Simulation summary

When the dissociation step *Pt(CO)2 → *Pt(CO) + *CO on the (111) facet of Pt is calculated with RPBE//rev-vdW-DF2 (remark: this method puts whole depositions too far uphill), the reaction energy at infinite separation of the adsorbed species is -0.13 eV.
When the Langmuir–Hinshelwood step Si2H6* + Cl* → SiH3SiH2* + HCl* on Cl-precovered (9.2 Cl per nm²), Si-terminated TaSi2(10-12) (supercell area of 1.53 nm²) is calculated with r2SCAN+rVV10//rev-vdW-DF2 (remark: not checked against measurements; the surface itself rearranges; the layer rearranges into a lower form than its reference; it may split as it lands; the layer rearranges into a higher form than its reference, and a lower one may exist; an adsorbed state may be short-lived; the layer has a lower arrangement that the search missed; may include a further rebuilding of the surface; the layer is metastable), the reaction energy at infinite separation of the adsorbed species is 0.64 eV.
We ran rev-vdW-DF2 on the surface reaction CF3CO_ads → CCF3_ads + O_ads on single-crystal Ir(100) (remark: not checked against measurements) and found that its reaction energy at infinite separation of the adsorbed species is -0.25 eV.
We ran optB88-vdW//rev-vdW-DF2 on ring opening of adsorbed cyclo[CCCCHCH] to adsorbed CCHCHCC on the mixed Si/Ti-terminated Ti5Si3(0001) surface (remark: not checked against measurements; the program warned about an electronic state) and found that its reaction energy at infinite separation of the adsorbed species is 0.86 eV.
When the etch step (*Ge)(*GeH)2GeCl + Cl(g) → (*GeH)2GeCl2 + *Ge• (Cl• breaking the Ge-Ge back bond) on Ge(110), with one H on each top Ge atom (1.36 nm² cell) is calculated with rev-vdW-DF2//r2SCAN+rVV10 (remark: not checked against measurements; without the halogen atom's spin-orbit coupling), the reaction energy referenced to the separated reactants is -1.73 eV.
When the reaction CHCHCHCHCCHCH* + O* → CHCHCCHCHCHC* + OH* on Rh(100) is calculated with RPBE//rev-vdW-DF2 (remark: not checked against measurements), the reaction energy at infinite separation of the adsorbed species is -0.25 eV.
We ran rev-vdW-DF2 on the reaction Ti(CH3)2Cp2* → Ti(CH3)2(Cp)* + (Cp)* on Si-terminated TiSi(210) (axes b < c < a) (remark: this method puts whole depositions too far uphill) and found that its reaction energy at infinite separation of the adsorbed species is -1.23 eV.
We ran RPBE//r2SCAN+rVV10 on the etch step (*Si)2CF2 → the surface without it + CF2(g) (CF2 leaving; once the site has reacted with 1 F2; C in place of the reacting Si atom) on (100) silicon with a 2×1 dimer reconstruction and every dimer atom singly F-terminated (cell area 1.18 nm²) (remark: r2SCAN+rVV10 missed its lab check on desorption) and found that its reaction energy E_rxn with the separated products as the final state is 2.48 eV.